We ran r2SCAN+rVV10 on HfGa2ZnS6 (C2/c, No. 15) and found that its volume per atom is 20 A^3/atom. When ZnTiSb2O6 (P2/c) is calculated with r2SCAN+rVV10, the volume per atom is 13 A^3/atom.